{"formula": "monoclinic CuHg2InS4", "sg": "Cm", "case": "(100) in-plane biaxial strain of -2.4%", "xc": "DFT-r2SCAN", "maximum distance from S to its first-shell neighbors [Å]": 2.622, "out-of-plane strain normal to (100) [%]": 1.906}